## full-Heusler MnCo2As, face: (1 1 0)
the study of a magnetic slab (r2SCAN) results
calculated gap in one spin of a magnetic metal's face: 0.00 eV